At the HSE06 level, interstitial molybdenum (Moᵢ) in cubic Al₈SbAs₇ in F4̄3m (ordered phase of the alloy) (remark: a lower state may be missing; less sure for a partly filled d or f shell; a charge may not be stable; this method missed its lab check) shows a (+1/+2) thermodynamic transition level above the valence band edge of 0.24 eV and a (+1/+2) thermodynamic transition level below the conduction band edge of 1.42 eV.

At the HSE06 level, zinc on the gallium site neighboring interstitial hydrogen (Zn_Ga–Hᵢ) in GaP (energetically preferred configuration in each charge state) (remark: the pair may not be bound; not checked against measurements) shows a (-2/0) thermodynamic transition level above the valence band edge of 1.98 eV, a linear pressure coefficient of ε(0/-2) − E_VBM of -19 meV/GPa and a pressure coefficient of EC − ε(0/-2) of 0 meV/GPa.

At the r²SCAN level, iron on the gallium site neighboring silicon on the gallium site (Fe_Ga–Si_Ga) in GaN (energetically preferred configuration in each charge state) (remark: not checked against measurements) shows a (0/+1) thermodynamic transition level above the valence band edge of 1.93 eV, a linear pressure coefficient of ε(+1/0) − E_VBM of 7 meV/GPa and a pressure coefficient of EC − ε(+1/0) of 29 meV/GPa.

At the DD-RSH-CAM level, interstitial molybdenum (Moᵢ) in rhombohedral Bi₃SbTe₆ in R3̄m (ordered phase of the alloy) (remark: a lower state may be missing; spin-orbit coupling matters here, and is left out; less sure for a partly filled d or f shell; this method missed its lab check) shows a (+2/+3) thermodynamic transition level above the valence band edge of 0.40 eV, a (+2/+3) thermodynamic transition level below the conduction band edge of 0.17 eV, a (0/+2) thermodynamic transition level above the valence band edge of 0.54 eV and a (0/+2) thermodynamic transition level below the conduction band edge of 0.02 eV.

At the DD-RSH-CAM level, lithium on the lanthanum site (Li_La) in rhombohedral perovskite LaAlO₃ (remark: r2SCAN misplaces the host's 4f levels; a charge may not be stable; the host's gap may be too wide) shows a (-1/0) thermodynamic transition level above the valence band edge of 1.43 eV, a (-1/0) thermodynamic transition level below the conduction band edge of 4.99 eV, a (-2/-1) thermodynamic transition level above the valence band edge of 1.58 eV and a (-2/-1) thermodynamic transition level below the conduction band edge of 4.83 eV.

At the r²SCAN level, calcium on the hafnium site neighboring interstitial hydrogen (Ca_Hf–Hᵢ) in monoclinic HfO₂ in P2₁/c (total spin moment of 1 μB in the 0 charge state and 0 μB in the -1 charge state) (remark: one charge is never the lowest (negative U); this method missed its lab check) shows a (-1/0) thermodynamic transition level above the valence band edge of 0.06 eV and a (-1/0) thermodynamic transition level below the conduction band edge of 4.53 eV.

At the r2SCAN+rVV10 with HSE06 band edges level, bismuth on the germanium site (Bi_Ge) in triclinic Ge₄Se₃S in P1̄ (ordered alloy, host site 2i (neighbors: 1 × S, 2 × Se, ⟨d⟩ = 2.53 Å)) (remark: spin-orbit coupling matters here, and is left out; this method missed its lab check) shows a (-1/+1) thermodynamic transition level above the valence band edge of 1.15 eV and a (-1/+1) thermodynamic transition level below the conduction band edge of 0.31 eV.

According to DD-RSH-CAM, antimony on the zinc site (Sb_Zn) in cubic Zn₄SeS₃ in P4̄3m (ordered phase of the alloy) has a (0/+1) thermodynamic transition level above the valence band edge of 2.54 eV, a (0/+1) thermodynamic transition level below the conduction band edge of 1.17 eV, a (-1/0) thermodynamic transition level above the valence band edge of 3.13 eV and a (-1/0) thermodynamic transition level below the conduction band edge of 0.58 eV.

According to r2SCAN+rVV10 on r2SCAN geometries, W interstitial in carbon-doped oxide (SiCOH) with CH3:Si = 2:3 (cell average, taking the minimum-energy configuration from each cell) (remark: not checked against measurements; the glass is a bond-switching model) has a (+1/+2) thermodynamic transition level above the valence band edge of 1.32 eV and a (0/+1) thermodynamic transition level above the valence band edge of 2.64 eV.

At the r2SCAN with HSE06 band edges level, rhenium on the aluminum site (Re_Al) in yttrium aluminum garnet (Y₃Al₅O₁₂) (site 16a, first coordination shell 6 × O, average site–O distance 1.92 Å) (remark: spin-orbit coupling matters here, and is left out; less sure for a partly filled d or f shell; the host's gap may be too narrow) shows a (+1/+2) thermodynamic transition level above the valence band edge of 2.20 eV, a (+1/+2) thermodynamic transition level below the conduction band edge of 4.05 eV, a (0/+1) thermodynamic transition level above the valence band edge of 4.91 eV and a (0/+1) thermodynamic transition level below the conduction band edge of 1.34 eV.

According to HSE06, interstitial ruthenium (Ruᵢ) in alpha-SnO in P4/nmm (remark: an unsure finite-size correction; a lower state may be missing; less sure for a partly filled d or f shell; a charge may not be stable; this method missed its lab check) has a (+1/+2) thermodynamic transition level above the valence band edge of 0.18 eV, a (+1/+2) thermodynamic transition level below the conduction band edge of 0.15 eV and a (0/+1) thermodynamic transition level below the conduction band edge of 0.01 eV.

According to DD-RSH-CAM, cadmium on the carbon site (Cd_C) in orthorhombic Si₂CN₄ in Aea2 has a (-2/0) thermodynamic transition level above the valence band edge of 4.46 eV and a (-2/0) thermodynamic transition level below the conduction band edge of 3.00 eV.

At the r²SCAN level, platinum on the gallium site (Pt_Ga) in GaAs (energetically preferred configuration in each charge state) (remark: the spin is unsure) shows a (0/+1) thermodynamic transition level above the valence band edge of 0.11 eV, a linear pressure coefficient of ε(+1/0) − E_VBM of 3 meV/GPa and a pressure coefficient of EC − ε(+1/0) of 108 meV/GPa.

At the HSE06 level, Ag on Al's site in AlSb in F-43m (remark: spin-orbit coupling matters here, and is left out; may be too deep; less sure for a partly filled d or f shell; a less sure level) shows a (-1/0) thermodynamic transition level above the valence band edge of 0.38 eV and a (-1/0) thermodynamic transition level below the conduction band edge of 1.38 eV.

At the r²SCAN level, Cr on Ti's site in tetragonal SrTiO3 in I4/mcm (net spin 2 μB at charge 0 and 3 μB at charge -1) (remark: depends on the cell's size; may include a distortion of the host itself; this method missed its lab check) shows a (-1/0) thermodynamic transition level above the valence band edge of 0.97 eV and a (-1/0) thermodynamic transition level below the conduction band edge of 1.33 eV.

At the r²SCAN level, phosphorus on the indium site (P_In) in InP (total spin moment of 0 μB in the +2 charge state and 1 μB in the +1 charge state) (remark: this method missed its lab check) shows a (+1/+2) thermodynamic transition level above the valence band edge of 0.69 eV and a (+1/+2) thermodynamic transition level below the conduction band edge of 0.34 eV.

According to r²SCAN, a substitutional indium atom neighboring a substitutional indium atom (In_Si–In_Si) in Si (total spin moment of 0 μB in the 0 charge state and 1 μB in the -1 charge state) (remark: this method missed its lab check) has a (-1/0) thermodynamic transition level above the valence band edge of 0.56 eV and a (-1/0) thermodynamic transition level below the conduction band edge of 0.21 eV.

According to r²SCAN, chlorine on the carbon site neighboring vanadium on the silicon site in 4H-SiC (on the quasi-cubic site of C and the quasi-cubic site of Si, net spin 3 μB at charge +1 and 2 μB at charge 0) (remark: the spin is unsure; this method missed its lab check) has a (0/+1) thermodynamic transition level above the valence band edge of 2.26 eV and a (0/+1) thermodynamic transition level below the conduction band edge of 0.35 eV.

At the HSE06 level, Sn on In's site next to a vacancy of In in CuAu-I ordered InGaAs2 in P-4m2 (an ordered alloy, in its lowest form at each charge) (remark: the spin is unsure; not checked against measurements) shows a (-1/0) thermodynamic transition level above the valence band edge of 0.21 eV, a linear pressure coefficient of ε(0/-1) − E_VBM of -34 meV/GPa and a pressure coefficient of EC − ε(0/-1) of 138 meV/GPa.

According to DD-r2SCAN, carbon on the oxygen site (C_O) in A-type La₂O₃ (spin magnetic moments of 1 and 2 μB in charge states +3 and +2, respectively, metastable in charge state +2) (remark: one charge is never the lowest (negative U)) has a (+2/+3) thermodynamic transition level above the valence band edge of 4.47 eV and a (+2/+3) thermodynamic transition level below the conduction band edge of 1.56 eV.

At the DD-RSH-CAM level, calcium on the boron site (Ca_B) in zinc blende BP (remark: not converged with the cell's size; this method missed its lab check) shows a (0/+1) thermodynamic transition level above the valence band edge of 0.89 eV and a (0/+1) thermodynamic transition level below the conduction band edge of 1.06 eV.

At the r²SCAN level, a gallium monovacancy neighboring interstitial hydrogen (V_Ga–Hᵢ) in beta-Ga₂O₃ in C2/m (at the Ga site with 4 O neighbors (average distance 1.84 Å), spin moment 1 μB in the +1 charge state and 2 μB in the 0 charge state, with the +1 charge state in a metastable structure) (remark: may be a broken-symmetry spin state; one charge is never the lowest (negative U); the spin is unsure; this method missed its lab check) shows a (0/+1) thermodynamic transition level above the valence band edge of 0.15 eV and a (0/+1) thermodynamic transition level below the conduction band edge of 2.87 eV.

According to DD-RSH-CAM, interstitial cobalt (Coᵢ) in InSb (remark: an unsure finite-size correction; a lower state may be missing; spin-orbit coupling matters here, and is left out; not converged with the cell's size; less sure for a partly filled d or f shell; a charge may not be stable; this method missed its lab check) has a (+1/+2) thermodynamic transition level above the valence band edge of 0.27 eV and a (+1/+2) thermodynamic transition level below the conduction band edge of 0.17 eV.

At the DD-RSH-CAM level, interstitial Mo in orthorhombic Sb2Se3 in Pnma (remark: a lower state may be missing; less sure for a partly filled d or f shell; this method missed its lab check) shows a (-2/+3) thermodynamic transition level above the valence band edge of 1.04 eV and a (-2/+3) thermodynamic transition level below the conduction band edge of 0.33 eV.